## BaCuP (P63/mmc)
DFT (r2SCAN) results
interband ε2 (3 eV): 9.3
interband ε2 (5 eV): 6.3

## ScMgPt6 (P4/mmm)
DFT (r2SCAN) results
interband ε2 (0.5 eV): 40
interband ε2 (0.75 eV): 38
interband ε2 (1 eV): 32
interband ε2 (1.25 eV): 28
interband ε2 (1.5 eV): 26
interband ε2 (2 eV): 21

## Y2Cu4ZnGe3 (P-4m2)
DFT (r2SCAN) results
interband ε2 (3 eV): 12
interband ε2 (5 eV): 8.3

## Ti2Ni3Al (P4/mmm)
DFT (r2SCAN) results
interband ε2 (0.5 eV): 87
interband ε2 (0.75 eV): 40
interband ε2 (1 eV): 25
interband ε2 (1.25 eV): 14
interband ε2 (1.5 eV): 10
interband ε2 (2 eV): 9.5